{"formula": "Pd5PbSb", "sg": "P4/mmm", "xc": "r2SCAN meta-GGA", "nearest-neighbour Pd–Sb distance [Å]": 2.65, "nearest-neighbour Pd–Pb distance [Å]": 2.89}